1. hydroxylated monoclinic ZrO2(-111), with 4.5 bridging OH per nm², Hf atom (bonded to 3 N and 2 C, and to 2 O of the surface) of intact adsorbed HfCp(NMe2)3, coverage 0.75 per nm²: PBEsol ΔSCF on r2SCAN+rVV10 geometries (remark: its lab check passed, but had no case like this; partly dissociated, with a bond stretched by over 18%; its calibration, in a metal, may not carry over; at best metastable, as a reacted form is lower; a bond of the surface opens; less sure for a transition metal in a compound) core-level Hf 4f7/2 binding energy (from the vacuum level of the adsorbate-free surface, calibrated to one measured line) 20.34 eV
2. non-crystalline In-Ga oxide of metal composition In:Ga = 1:1, O atom (bonded to 3 Ga; 3.28 Å from the defect) at interstitial H (charge -1; as a hydroxyl; nearest metals Ga at 2.4 Å, In at 2.5 Å, In at 2.6 Å, Ga at 3.1 Å and In at 3.2 Å): r²SCAN (remark: such values missed their lab check; a learned potential made the glass; metals trap two of the electrons, and in HSE06 such forms are almost never as stable as charge +1; includes a lasting rearrangement of the glass) quadrupole coupling C_Q of ¹⁷O 4.90 MHz, field-gradient asymmetry η 0.26
3. CHOH(a) → COH(a) + H(a) on HfN(100)-Hf/N: RPBE//rev-vdW-DF2 activation barrier from the adsorbed reactant 1.34 eV
4. t-ZrO₂ (P42/nmc) doped with N and Cl at 1.56% and 1.56% of the anion positions, respectively, fully relaxed Zr₃₂O₆₂NCl supercell: HSE06 on r2SCAN+rVV10 geometries (remark: not checked against measurements) calculated band gap (counting any defect levels) 5.33 eV